Calculated properties

AlBN2 (P3m1), -1.2% biaxial strain in the (0001) plane
functional: DFT (PBE)
lowest optical phonon frequency at Γ (imaginary shown as negative): 303.9 cm-1
orientationally averaged electronic relative permittivity εr,∞: 4.910

In2TeS (R-3m, No. 166)
functional: PET-OMat-S (machine-learned potential)
lowest optical phonon frequency at Γ (imaginary shown as negative): 15.58 cm-1